First-principles data

crystal; symmetry; functional; remark; result
rhombohedral BaCuAl₂; No. 160; r²SCAN; -; "mean Bader effective charge Q_B of Ba 1.12 e; mean Bader effective charge Q_B of Cu -1.78 e; mean Bader effective charge Q_B of Al 0.33 e"
monoclinic La₃Co₂Cu₄; No. 12; r²SCAN; -; DOS at E_F 0.74 per eV per atom
tetragonal Sr₂NiPt₃Ga₄; No. 115; r²SCAN; -; "4d-projected local density of states at the Fermi level per eV per strontium atom 0.38; 3d-projected local density of states at the Fermi level per eV per nickel atom 0.83; 5d-projected local density of states at the Fermi level per eV per platinum atom 0.31; 4s-projected local density of states at the Fermi level per eV per gallium atom 0.071; 4p-projected local density of states at the Fermi level per eV per gallium atom 0.46"
orthorhombic KBi₃O₄Br₂; No. 38; r²SCAN; -; E_f -1.44 eV per atom
rhombohedral KPuN₂; No. 166; r²SCAN; -; "number of 3p electrons per potassium atom in filled states 6.0; centroid of the occupied K 3p PDOS (E_F = 0) -14.89 eV; number of 6d electrons per plutonium atom in filled states 1.7; centroid of the occupied Pu 6d PDOS (E_F = 0) -3.16 eV; number of 5f electrons per plutonium atom in filled states 4.9; centroid of the occupied Pu 5f PDOS (E_F = 0) -1.76 eV"
tetragonal Y₂AuO₂; No. 139; r²SCAN; metallic, and in good metals electrons carry most of the heat; "κ_e (Wiedemann–Franz, 300 K) 35 W/(m K); B/G ratio 2.58; longitudinal sound velocity v_L 4.31 km/s; transverse sound velocity 2.18 km/s; Debye-averaged speed of sound 2.44 km/s; Debye temp. 278 K; theoretical minimum κ_L 0.71 W/(m K)"
LaPt4GaAl2; R-3m; r²SCAN; -; "mean Bader effective charge Q_B of La 1.70 e; mean Bader effective charge Q_B of Pt -1.66 e; mean Bader effective charge Q_B of Ga 0.90 e; mean Bader effective charge Q_B of Al 2.02 e"
tetragonal YFeRuSi₂; No. 119; r²SCAN; -; "rigidity modulus 73.1 GPa; Young's modulus E 188 GPa; transverse contraction ratio 0.29; density 6.28 g/cm^3; bulk modulus B 148 GPa; universal anisotropy 0.25"